According to r2SCAN+U, Sr₅Ti₅O₁₃ [#2] has a largest local spin moment inside an integration sphere of 0.69 μB.